First-principles data

| crystal | case | functional | remark | result |
|---|---|---|---|---|
| InGaZnO4 (amorphous, low density, 5.24 g/cm³) | O atom (bonded to 1 In, 1 Ga and 2 Zn; 2.88 Å from the defect) at an O vacancy (charge +2; the missing O was bonded to 1 In, 1 Ga and 1 Zn; nearest metals In at 2.5 Å, Zn at 2.7 Å, Ga at 2.8 Å, Zn at 3.0 Å and In at 3.1 Å) | r2SCAN meta-GGA | such values missed their lab check; a learned potential made the glass | quadrupole coupling C_Q of ¹⁷O -3.76 MHz; field-gradient asymmetry η 0.02 |
| a-In–Ga–Zn–O with cation ratio In:Ga:Zn = 2:1:1 | O atom (bonded to 1 In, 1 Ga and 1 Zn at 1.84 to 2.12 Å) (the higher in coupling of 2 such), quenched structure 5, no defects | LAK on r²SCAN geometries | such values missed their lab check; a learned potential made the glass | quadrupole coupling C_Q of ¹⁷O 5.30 MHz |
| a-In-Zn-O (cation ratio In:Zn = 2:1) | O atom (bonded to 3 In and 1 Zn; 3.87 Å from the defect) at interstitial H (charge -1; as H on metal; nearest metals Zn at 1.7 Å, In at 2.0 Å, Zn at 2.7 Å, In at 2.8 Å and In at 3.2 Å) | HSE06 on r²SCAN geometries | such values missed their lab check; a learned potential made the glass; usually not the lowest form at this charge | quadrupole coupling C_Q of ¹⁷O 2.28 MHz |
| a-In–Ga–Zn–O with cation ratio In:Ga:Zn = 3:1:2 | O atom (bonded to 1 In, 2 Ga and 1 Zn at 1.99 to 2.25 Å), quenched structure 7, no defects | HSE06 on r²SCAN geometries | such values missed their lab check; a learned potential made the glass; the sign means little, as η is near 1 | quadrupole coupling C_Q of ¹⁷O -3.35 MHz |
| a-In–Ga–Zn–O with cation ratio In:Ga:Zn = 2:1:2 | O atom (bonded to 1 In, 1 Ga and 2 Zn at 1.97 to 2.19 Å), quenched structure 3, no defects | LAK on r²SCAN geometries | such values missed their lab check; a learned potential made the glass | quadrupole coupling C_Q of ¹⁷O 3.50 MHz |
| a-In–Ga–Zn–O with cation ratio In:Ga:Zn = 10:1:1 | O atom (bonded to 3 In; 3.88 Å from the defect) at interstitial H (charge -1; as H on metal; nearest metals In at 1.9 Å, In at 1.9 Å, In at 2.4 Å, Zn at 2.7 Å and In at 3.0 Å) | LAK on r²SCAN geometries | such values missed their lab check; a learned potential made the glass; usually not the lowest form at this charge | quadrupole coupling C_Q of ¹⁷O 5.62 MHz |
| a-In–Ga–Zn–O with cation ratio In:Ga:Zn = 1:3:2 | O atom (bonded to 2 Ga and 1 Zn; 3.62 Å from the defect) at an O vacancy holding two H (charge +2; as one H on metal and a hydroxyl; the missing O was bonded to 2 In and 1 Ga; nearest metals Ga at 1.9 Å, In at 2.1 Å, In at 2.2 Å, Ga at 3.2 Å and Ga at 3.2 Å) | r2SCAN meta-GGA | such values missed their lab check; a learned potential made the glass | quadrupole coupling C_Q of ¹⁷O 5.36 MHz; field-gradient asymmetry η 0.18 |
| a-In–Ga–Zn–O with cation ratio In:Ga:Zn = 3:1:1 | O atom (neighbours Ga at 1.85 Å (which has 4 O), Ga at 1.88 Å (4 O), Zn at 1.93 Å (4 O); 2.44 Å from the defect) at interstitial H (charge -1; as H on metal; nearest metals In at 1.8 Å, Ga at 1.8 Å, In at 3.1 Å, Ga at 3.1 Å and In at 3.4 Å) | HSE06 on r²SCAN geometries | such values missed their lab check; a learned potential made the glass; usually not the lowest form at this charge | quadrupole coupling C_Q of ¹⁷O 4.94 MHz; field-gradient asymmetry η 0.05 |
| a-In–Ga–Zn–O with cation ratio In:Ga:Zn = 1:1:2 | O atom (bonded to 2 Ga and 1 Zn; 3.04 Å from the defect) at an O vacancy (charge +2; the missing O was bonded to 1 In, 1 Ga and 2 Zn; nearest metals Zn at 2.4 Å, In at 2.4 Å, Zn at 2.6 Å, Ga at 2.8 Å and Ga at 3.6 Å) | HSE06 on r²SCAN geometries | such values missed their lab check; a learned potential made the glass; includes a lasting rearrangement of the glass | quadrupole coupling C_Q of ¹⁷O 5.73 MHz |
| a-In–Ga–Zn–O with cation ratio In:Ga:Zn = 1:2:1 | O atom (bonded to 2 Ga and 2 Zn; 2.39 Å from the defect) at an O vacancy holding one H (charge +1; as H on metal; the missing O was bonded to 1 In, 1 Ga and 1 Zn; nearest metals Ga at 1.8 Å, In at 2.1 Å, Zn at 2.5 Å, Ga at 2.8 Å and Zn at 3.4 Å) | r2SCAN meta-GGA | such values missed their lab check; a learned potential made the glass | quadrupole coupling C_Q of ¹⁷O -3.19 MHz; field-gradient asymmetry η 0.35 |
| a-In-Ga-O (cation ratio In:Ga = 1:5) | O atom (bonded to 3 Ga at 1.82 to 1.97 Å) (the higher in coupling of 2 such), quenched structure 2, no defects | LAK on r²SCAN geometries | such values missed their lab check; a learned potential made the glass | quadrupole coupling C_Q of ¹⁷O 5.33 MHz |
| a-In-Zn-O (cation ratio In:Zn = 1:5) | O atom (bonded to 4 Zn; 2.95 Å from the defect) at an O vacancy holding one H (charge +1; as H on metal; the missing O was bonded to 1 In and 3 Zn; nearest metals Zn at 1.9 Å, Zn at 2.0 Å, In at 2.4 Å, Zn at 2.8 Å and Zn at 3.1 Å) | HSE06 on r²SCAN geometries | such values missed their lab check; a learned potential made the glass | quadrupole coupling C_Q of ¹⁷O 2.06 MHz |